When H interstitial defect in amorphous InGaZnO4, cooling rate = 3 K/ps (averaged over O sites coordinated by 4 In) is calculated with r2SCAN meta-GGA (remark: a learned potential made the glass; not checked against measurements), the ΔE_site relative to the average oxygen site (charge +1) is 0.31 eV.